GGA-PBEsol run on hafnium titanate (#119), (1 0 0) face, 3.9 Å thick finished: surface energy γ = 0.7 J/m²